Simulation summary

crystal, symmetry, theory, γ_surf [J/m²]
hexagonal Cs-K compound Cs₃K(213̄1) surface, #194, r²SCAN+rVV10, 0.11